The Al$_{\mathrm{Hf}}$-Sc$_{\mathrm{Hf}}$ complex in monoclinic hafnium oxide (charge -1, spin 1/2, about C1 symmetry, nucleus: Hf with 7 O at 2.04 to 2.25 Å, 6.7 Å from the atom with the most spin) was studied in PBEsol on HSE06 geometries (remark: this charge is never the stable one; the isotropic part lacks core polarization), where its isotropic ¹⁷⁷Hf hyperfine coupling a equals 2.07 MHz and its axial ¹⁷⁷Hf hyperfine coupling b (A∥ = a + 2b) equals 0.30 MHz.